compound	space group	functional	mass density [g cm⁻³]	decomposition energy ΔE$_{d}$ (compound minus competing phases) [meV/atom]	atomisation energy per atom [eV atom⁻¹]
Ba$_{3}$CoO$_{5}$	I4/mcm	r²SCAN	5.93	-12	5.19